threefold vacancy beside Ti and Sc in HfO2 at Δμ(O) = −3 eV / r2SCAN (Freysoldt) (remark: Fermi level 2 eV below the conduction edge) / ΔE_f: 1.85 eV